Calculated properties

| Formula | Space group | Theory | Formation energy [eV per atom] | lab value |
|---|---|---|---|---|
| Zn2Cu6Tl2Te9 | Immm, No. 71 | DFT-r2SCAN | -0.17 | - |
| Ca3SbBO3 | P63/mmc | DFT-r2SCAN | -2.60 | - |
| potassium hexachloroniobate(IV) | P4/mnc, No. 128 | r2SCAN+rVV10 | -1.97 | K2NbCl6 (Fm-3m): formation enthalpy -1594 kJ/mol |
| CrB3 | R-3m | DFT-PBE | -0.30 | - |